{"compound": "PbAsF5", "space_group": "P1", "method": "r²SCAN shifted to the HSE06 gap", "onset of direct absorption at 1 per μm [eV]": 5.98, "theoretical onset above band gap [eV]": 0.27, "onset of direct absorption at 10 per μm [eV]": 6.53, "direct absorption at 589 nm [per μm]": 0.00, "efficiency of an ideal solar cell 0.5 μm thick by direct absorption [%]": 0.0}
{"compound": "C4H4N4O8", "space_group": "P-1", "method": "r²SCAN+rVV10 shifted to the HSE06 gap", "onset of direct absorption at 1 per μm [eV]": 5.32, "theoretical onset above band gap [eV]": 0.05, "onset of direct absorption at 10 per μm [eV]": 5.54, "direct absorption at 589 nm [per μm]": 0.00, "efficiency of an ideal solar cell 0.5 μm thick by direct absorption [%]": 0.0}
{"compound": "orthorhombic WBa3O5Cl2", "space_group": "Cmcm", "method": "r²SCAN shifted to the HSE06 gap", "onset of direct absorption at 1 per μm [eV]": 5.65, "theoretical onset above band gap [eV]": 0.51, "onset of direct absorption at 10 per μm [eV]": 5.75, "direct absorption at 589 nm [per μm]": 0.00, "efficiency of an ideal solar cell 0.5 μm thick by direct absorption [%]": 0.0}
{"compound": "Li2Ca(CO3)2", "space_group": "R-3", "method": "r²SCAN+rVV10 shifted to the HSE06 gap", "onset of direct absorption at 1 per μm [eV]": 7.09, "theoretical onset above band gap [eV]": 0.58, "onset of direct absorption at 10 per μm [eV]": 8.18, "direct absorption at 589 nm [per μm]": 0.00, "efficiency of an ideal solar cell 0.5 μm thick by direct absorption [%]": 0.0}